[GGA-PBEsol] Ta48Ti12N40 (amorphous), from a melt-quench simulation (remark: one sample is partly crystalline; a learned potential made the glass): minimum Ti–Ti pair distance r_min = 2.59 angstrom, min. Ti-to-N NN distance = 1.89 angstrom, min. Ti-to-Ta NN distance = 2.47 angstrom, minimum N–N pair distance r_min = 2.49 angstrom, min. N-to-Ta NN distance = 1.97 angstrom, minimum Ta–Ta pair distance r_min = 2.65 angstrom
[GGA-PBEsol] tungsten (W) [Im-3m, #229], Ti randomly substituted for W, 3.0 for every 100 atomic sites of the perfect crystal: smallest nearest-neighbour separation between titanium atoms = 2.74 angstrom, smallest separation between any titanium atom and its nearest tungsten neighbour = 2.72 angstrom, smallest nearest-neighbour separation between tungsten atoms = 2.70 angstrom